Calculated properties

* defect complex of C_O and H near the interface of amorphous Al2O3 on amorphous In3GaZn2O8, 5.3 Å into the a-In3GaZn2O8 from interface 1: DFT (r2SCAN) (remark: one site in one model; shallow levels aren't counted; the passivant doesn't stay bonded at the defect; includes a wider rearrangement of the stack; its depth differs with its charge) q for E_VBM ≤ E_F ≤ E_CBM in a-In3GaZn2O8 7 e